When the band of the Si-H stretch of SiH3 bonded to O (the 3rd highest in wavenumber of 3 such; one mode per cell) at the reacting site before the step O-SiH3* + H2O → O-SiH2(OH)* + H2 (earlier: SiH3(NiPr2) binds at O-H and loses NiPr2 as HNiPr2) on amorphous InGaZnO4 with 6.9 OH per nm² (1.2 nm² cell) is calculated with rev-vdW-DF2 (remark: one small patch, and a learned potential made the glass), the bond length averaged over the stretching bonds is 1.508 Å.
When the band of the Hf-Cl stretch of Cl bonded to Hf (one mode per cell) at the reacting site after the step O-HfCl3* + H2 → O-HfHCl2* + HCl (earlier: HfCl4 binds at O-H and loses Cl as HCl) on α-cristobalite SiO2(101) with 4.9 single silanols per nm² (1.6 nm² cell) is calculated with rev-vdW-DF2 (remark: the product may have lower forms), the bond length averaged over the stretching bonds is 2.325 Å.
When the band of the N-C stretch of CH3 bonded to N (mixed with the C-C stretch of CH3 bonded to C; N-C stretch of CH2 bonded to C and N; 2 modes per cell) at the reacting site after the step N-H* + Hf(NEtMe)4 → N-Hf(NEtMe)3* + HNEtMe on Si(100)-(2×1):H,NH2 (one of each per dimer, NH2 at the same end of every dimer in a row) (1.2 nm² per periodic cell) is calculated with r²SCAN+rVV10 (remark: the product may have lower forms), the bond length averaged over the stretching bonds is 1.450 Å, the Cartesian harmonic force constant k coupling the two atoms along their bond is 19.7 eV/Å² and the share of the assigned vibration in the band is 32 %.
When the band of the antisymmetric Si-O stretch of O bonded to two Si (one mode per cell) at the reacting site after the step O-H* + SiMe3(NMe2) → O-SiMe3* + HNMe2 on β-Si3N4(0001) with 6.0 OH and 6.0 NH per nm² (1.5 nm² cell) is calculated with rev-vdW-DF2 (remark: the product may have lower forms), the bond length averaged over the stretching bonds is 1.654 Å.